Calculated properties

r²SCAN+rVV10 gives the Ag_Ru defect in tetragonal Ga2Ru2YC (space group No. 123) (1/8 substitution) a density of states within about 0.4 eV of the Fermi level of 0.436 states/eV per atom.

r²SCAN predicts that the Sb_W defect (site 1 of 3) in trigonal W3TaS5Se3 (space group No. 156) (1/9 substitution) has a density of states within about 0.4 eV of the Fermi level of 0.260 states/eV per atom.